formula, symmetry, method, absorption of a small sphere in water (400 to 700 nm) [μm²/μm³], absorption of a small sphere in water (700 to 1350 nm) [μm²/μm³]
VMo2, I4/mmm, r2SCAN, 9.9, 3.8